Simulation summary

cubic Ta6GeSb [Pm-3] by DFT-r2SCAN → theoretical band-gap energy 0.0 eV
rhombohedral MgZn2Ti2Nb2O12 [R-3] by DFT-HSE06 → V/N 11 Å³ per atom
monoclinic Nd2PdPtO5 [P2/m] by DFT-r2SCAN → bulk modulus K 156 GPa
tetragonal Hf2Ni(112) slab [I4/mcm], NSP calculation by DFT-r2SCAN → work function Φ 3.8 eV